First-principles data

Calculations on Fr2S2Se (Cmc21) with DD-r²SCANH yield a calculated Eg of 3.05 eV. With BEEF-vdW, we obtain for As4BeMgPb2 (I-4) a formation energy from the elements of -0.06 eV per atom. Calculations on Sc4Se3STe2 (C2) (+1% biaxial strain in the (010) plane) with HSE06 yield a calculated Eg of 1.55 eV. Calculations on CsK2Cu3As2 (R-3m) (at 8 GPa) with WC yield a calculated Eg of 0.43 eV. With PBEsol, we obtain for LiRhSbSc (F-43m) a static εr of 27.6. With HSE06+D3(BJ), we obtain for MoSTe (P-6m2) a lowest zone-centre optic mode frequency (negative when imaginary) of 41.68 cm-1. With r2SCAN, we obtain for MgAg2SiS4 (I-42m) (remark: without LO-TO splitting) a maximum zone-center phonon frequency (no LO-TO splitting) of 505 cm-1. Calculations on Al2AsSb (P-4m2) with PET-MAD-S 1.6 (machine-learned potential) (remark: without LO-TO splitting) yield a maximum zone-center phonon frequency (no LO-TO splitting) of 358 cm-1.